| formula | system | theory | remark | result |
|---|---|---|---|---|
| reaction Rh(cod)(Cp)* → Rh(cod)* + (Cp)* on Rh(211) precovered with 7.3 CO per nm² | 1.78 nm² cell, cod: 1,5-cyclooctadiene | rev-vdW-DF2 | this method missed its lab check on clean surfaces' barriers | apparent activation barrier, referenced to the gas-phase reactant -1.83 eV; change in apparent activation energy relative to the clean surface, both measured from the gas phase 1.09 eV |
| MoO<sub>2</sub>I<sub>2</sub>* → MoO<sub>2</sub>I* + I* on Mo(321) precovered with 7.2 CO/nm² | 1.11 nm² cell | optB88-vdW//rev-vdW-DF2 | the same calculation in rev-vdW-DF2 missed its lab check on clean surfaces' barriers; the saddle has no imaginary mode on a rigid slab; the surface itself rearranges; the layer rearranges into a higher form than its reference, and a lower one may exist | apparent activation barrier, referenced to the gas-phase reactant -4.59 eV; change in apparent activation energy relative to the clean surface, both measured from the gas phase 2.11 eV |
| the reaction CH3CH2OH* → CH3CH2O* + H* on Ir(111) precovered with 1.9 hfac per nm² | 1.61 nm² cell, hfac: hexafluoroacetylacetonate | r2SCAN+rVV10//rev-vdW-DF2 | the same calculation in rev-vdW-DF2 missed its lab check on clean surfaces' barriers; any barrier to entering the layer is left out | apparent activation barrier, referenced to the gas-phase reactant -0.24 eV |
| elementary step *CH<sub>3</sub>CH(CH<sub>3</sub>)OH → *CH<sub>3</sub>C(CH<sub>3</sub>)OH + *H on Ru(0001) in the presence of 1.9 adsorbed MeCp per nm² | 1.59 nm² cell | optB88-vdW//rev-vdW-DF2 | the same calculation in rev-vdW-DF2 missed its lab check on clean surfaces' barriers; any barrier to entering the layer is left out | apparent activation barrier, referenced to the gas-phase reactant 0.12 eV |
| elementary step Co(CO)<sub>3</sub>(NO)* → Co(CO)<sub>3</sub>* + NO* over the Si termination of CoSi<sub>2</sub>(111) in the presence of preadsorbed nitrogen (5.4 atoms/nm²) | 1.12 nm² cell | optB88-vdW//rev-vdW-DF2 | the same calculation in rev-vdW-DF2 missed its lab check on clean surfaces' barriers; the layer has a lower arrangement that the search missed; the barrier may be too high, as the path starts above the reactants' lowest state; the saddle has no imaginary mode on a rigid slab; the surface itself rearranges; the layer rearranges into a higher form than its reference, and a lower one may exist; may include a further rebuilding of the surface; the layer is metastable | apparent activation barrier, referenced to the gas-phase reactant -1.11 eV |
| reaction NiCp2* → Ni(cyclo[CCHCHCHCH])(Cp)* + H* on Ni/Si-terminated NiSi(111) precovered with 5.2 Cl per nm² | 1.54 nm² cell | optB88-vdW//rev-vdW-DF2 | the same calculation in rev-vdW-DF2 missed its lab check on clean surfaces' barriers; the layer rearranges into a higher form than its reference, and a lower one may exist; the search may have missed a lower arrangement of the layer; any barrier to entering the layer is left out | apparent activation barrier, referenced to the gas-phase reactant -0.19 eV |
| AlI<sub>3</sub>* → AlI<sub>2</sub>* + I* on Al-terminated Al<sub>3</sub>Ti(110) with 17.1 Al/nm² preadsorbed | 1.4 nm² cell | optB88-vdW//rev-vdW-DF2 | the same calculation in rev-vdW-DF2 missed its lab check on clean surfaces' barriers | apparent activation barrier, referenced to the gas-phase reactant -1.57 eV; change in apparent activation energy relative to the clean surface, both measured from the gas phase 0.80 eV |
| reaction Mo((CH3)3CN)2(N(CH3)2)2* → Mo((CH3)3CN)2(CH3NCH2)(N(CH3)2)* + H* on Si-terminated tetragonal MoSi2(112) precovered with 3.6 I per nm² | 1.65 nm² cell | RPBE//rev-vdW-DF2 | any barrier to entering the layer is left out | apparent activation barrier, referenced to the gas-phase reactant 2.88 eV |
| reaction Ti(N(CH3)2)2Cl2* → Ti(N(CH3)2)Cl2* + N(CH3)2* on Si-terminated C54-TiSi2(111) precovered with 5.1 I per nm² | 1.36 nm² cell | optB88-vdW//rev-vdW-DF2 | the same calculation in rev-vdW-DF2 missed its lab check on clean surfaces' barriers; the surface itself rearranges; any barrier to entering the layer is left out; only an estimate, as no saddle converged | apparent activation barrier, referenced to the gas-phase reactant 0.06 eV |
| the reaction HF* → F* + H* on Ru/Si-terminated CsCl-type RuSi(110) precovered with 14.4 F per nm² | 0.97 nm² cell | RPBE//rev-vdW-DF2 | the layer has a lower arrangement that the search missed; the surface itself rearranges; counts from the reactant's rearranged layer; the search may have missed a lower arrangement of the layer; may include a further rebuilding of the surface; the layer is metastable | apparent activation barrier, referenced to the gas-phase reactant 1.82 eV |
| the reaction MoBr4* → MoBr3* + Br* on Si-terminated Mo3Si(110) precovered with 14.8 H per nm² | 1.35 nm² cell | r2SCAN+rVV10//rev-vdW-DF2 | the same calculation in rev-vdW-DF2 missed its lab check on clean surfaces' barriers; the layer rearranges into a higher form than its reference, and a lower one may exist | apparent activation barrier, referenced to the gas-phase reactant -2.75 eV; change in apparent activation energy relative to the clean surface, both measured from the gas phase 0.40 eV |
| the reaction Al(CH3CH(CH2)CH3)3* → Al(CH3CH(CH2)CH3)2* + CH3CH(CH2)CH3* on Al-terminated RuAl(100) precovered with 1.9 CH3CH(CH2)CH3 per nm² | 1.61 nm² cell | rev-vdW-DF2 | this method missed its lab check on clean surfaces' barriers; any barrier to entering the layer is left out | apparent activation barrier, referenced to the gas-phase reactant -0.88 eV |
| reaction Cu(Me-amd)* → Cu(CH3NC(CH3)NCH2)* + H* on Al-terminated θ-CuAl2(001) precovered with 2.2 Me-amd per nm² | 1.83 nm² cell, Me-amd: N,N'-dimethylacetamidinate | optB88-vdW//rev-vdW-DF2 | the same calculation in rev-vdW-DF2 missed its lab check on clean surfaces' barriers; the layer has a lower arrangement that the search missed; the surface itself rearranges; the layer rearranges into a higher form than its reference, and a lower one may exist; any barrier to entering the layer is left out | apparent activation barrier, referenced to the gas-phase reactant -2.45 eV |
| the reaction AlH(CH3)2* → Al(CH3)2* + H* on Al/Sc-terminated Al3Sc(111) precovered with 8.6 Br per nm² | 1.16 nm² cell | RPBE//rev-vdW-DF2 | the saddle has no imaginary mode on a rigid slab; any barrier to entering the layer is left out; the top lies below the separated reactants or products | apparent activation barrier, referenced to the gas-phase reactant 0.27 eV |
| WO<sub>2</sub>Cl<sub>2</sub>* dissociation to WO<sub>2</sub>Cl* + Cl* over Si-precovered, Si-terminated tetragonal WSi<sub>2</sub>(112) (14.5 adatoms/nm²) | 1.24 nm² cell | rev-vdW-DF2 | this method missed its lab check on clean surfaces' barriers; the search may have missed a lower arrangement of the layer | apparent activation barrier, referenced to the gas-phase reactant -1.89 eV; change in apparent activation energy relative to the clean surface, both measured from the gas phase 0.30 eV |
| reaction Al(CH3CH(CH2)CH3)2(MeCp)* → Al(CH3CH(CH2)CH3)(MeCp)* + CH3CH(CH2)CH3* on Al-terminated D023-ZrAl3(110) | - | RPBE//rev-vdW-DF2 | - | apparent activation barrier, referenced to the gas-phase reactant 0.61 eV |